{"formula": "Co substituting for Ir at the Σ5 (310)[001] symmetric tilt grain boundary in CsCl-type IrAl", "case": "substituting on the most open Ir site, one solute atom per 0.85 nm²", "xc": "r2SCAN", "remark": "not checked against measurements", "ΔE_seg from a substitutional site in bulk IrAl (negative = attractive) [eV]": 0.80}